Simulation summary

formula	system	theory	remark	Fermi velocity averaged over the Fermi surface [×10⁵ m/s]
C11b Ni2Ta	relaxed using the r2SCAN functional	r2SCAN with spin–orbit coupling	the lattice has imaginary phonons at 295 K in one or more functionals	4.86